Simulation summary

Crystal	Space group	Case	Theory	Result
SnAuNi$_4$Y$_5$Sb$_4$	I$\bar{4}$, No. 82	temperature: 300	r2SCAN	lattice thermal conductivity in its best direction at 300 K by the Boltzmann equation in r2SCAN 3.48 W/(m K); mean lattice thermal conductivity with one isotope of each element at 300 K by the Boltzmann equation in r2SCAN 3.11 W/(m K); share of the heat-carrying phonons' scattering that is by four-phonon collisions at 300 K by the Boltzmann equation in r2SCAN 5.0 %; free path beyond which half of the heat is carried at 300 K by the Boltzmann equation in r2SCAN 36.9 nm; lattice thermal conductivity along a at 300 K by the Boltzmann equation in r2SCAN 2.88 W/(m K); lattice thermal conductivity along b at 300 K by the Boltzmann equation in r2SCAN 2.88 W/(m K)
Ni$_3$LiB$_2$	P6$_2$22, No. 180	-	r2SCAN	resistivity at 300 K 21 μΩ cm
Pt$_5$Ru	P4/mmm, No. 123	-	r2SCAN	net moment 0.0 μB per atom
In$_3$AsSe$_3$	Cm, No. 8	-	HSE06 with spin-orbit coupling where it matters, over all directions	mean electron mass 0.12 electron masses